DFT results

## NiCu2Al (space group F-43m), (110) surface, 6.0 Å film
DFT-PBEsol results
density of states within about 0.2 eV of the Fermi energy: 0.493 states/eV per atom

## SnCuO2 (space group P4mm)
rev-vdW-DF2 results
remark: doubtful
density of states within about 0.2 eV of the Fermi energy: 0.361 states/eV per atom

## Ga3NAs2 (space group Imm2)
PBEsol+D3(BJ) results
density of states within about 0.2 eV of the Fermi energy: 0.038 states/eV per atom

## Fe2CaP2 (space group I4/mmm)
DFT-r2SCAN results
density of states within about 0.2 eV of the Fermi energy: 0.388 states/eV per atom

## SnTiSe4 (space group P2/m)
PBE+D3(BJ) results
density of states within about 0.2 eV of the Fermi energy: 0.288 states/eV per atom

## L11 CuNi (space group R-3m)
DFT-PBEsol results
remark: doubtful
density of states within about 0.2 eV of the Fermi energy: 0.815 states/eV per atom

## MoTa (space group Cmmm), (100) facet, t_film = 8.0 Å
DFT-r2SCAN results
density of states within about 0.2 eV of the Fermi energy: 1.044 states/eV per atom

## C54 TiSi2, (100) facet, t_film = 6.0 Å
PW91 results
density of states within about 0.2 eV of the Fermi energy: 0.715 states/eV per atom

## Ti7Hf2 (space group Amm2), (010) facet, t_film = 13.6 Å
DFT (LDA) results
density of states within about 0.2 eV of the Fermi energy: 1.387 states/eV per atom

## Ga2IrLi (space group Fm-3m)
DFT-PBEsol results
density of states within about 0.2 eV of the Fermi energy: 0.385 states/eV per atom
Fermi-surface average of vF: 8.174 10⁵ m/s

## PtRh (space group R-3m), (10-10) facet, t_film = 5.5 Å
DFT-PBE results
density of states within about 0.2 eV of the Fermi energy: 1.975 states/eV per atom

## Pb2CGe (space group R3m), (11-20) surface, 4.9 Å film
DFT (LDA) results
remark: doubtful
density of states within about 0.2 eV of the Fermi energy: 0.387 states/eV per atom